r2SCAN+D4 gives a neutral Ga vacancy (next to 3 Al and 9 Ga) in AgGa3Al in P63mc (40-atom cell) a density of states within about 0.4 eV of the Fermi level of 0.325 states/eV per atom.
OFR2 gives Sr2AuZn4Ge3 in C222 a density of states within about 0.4 eV of the Fermi level of 0.304 states/eV per atom.
r2SCAN+SOC predicts that a nickel atom occupying a zinc lattice site (site 3 of 3) in MgLa₂Zn₄Si₃ in P-4m2 (25% Ni) has a density of states within about 0.4 eV of the Fermi level of 0.343 states/eV per atom.
DFT-r2SCAN gives PdAg₅Sn₂ in P3m1 a density of states within about 0.4 eV of the Fermi level of 0.320 states/eV per atom.
DFT-PBEsol gives Bi substituting for Si in Hf2IrSi2 in C2/m (1 in 12) a density of states within about 0.4 eV of the Fermi level of 0.366 states/eV per atom.
DFT-PBEsol predicts that V₆MoAl in Amm2 has a density of states within about 0.4 eV of the Fermi level of 1.086 states/eV per atom.
r2SCAN+SOC gives a sulfur atom occupying a selenium lattice site (site 1 of 8) in Ta₂WMoSe₈ in P3m1 (1 in 24) a density of states within about 0.4 eV of the Fermi level of 0.326 states/eV per atom.
DFT-HSE06 gives a gallium atom occupying an indium lattice site in Zr₃InC in Cmcm (1 in 6) a density of states within about 0.4 eV of the Fermi level of 0.470 states/eV per atom.
DFT-HSE06 gives a manganese atom occupying a molybdenum lattice site (next to 8 Mo) in NbMo₃ in Fm-3m (16.7% Mn) (remark: doubtful: the average over energy may be far from the value at the Fermi level itself, and can even change the other way) a density of states within about 0.4 eV of the Fermi level of 0.420 states/eV per atom.
BEEF-vdW predicts that MoNbSe₄ in Pmma has a density of states within about 0.4 eV of the Fermi level of 0.603 states/eV per atom.
DFT-r2SCAN gives a neutral silicon antisite on the gold site (4-fold site) in Y₃Au₄Si₄ in Immm (33-atom cell) a density of states within about 0.4 eV of the Fermi level of 0.304 states/eV per atom.
optB86b-vdW gives a neutral carbon antisite on the boron site in YRhBC in P4/nmm (32-atom cell) a density of states within about 0.4 eV of the Fermi level of 0.418 states/eV per atom.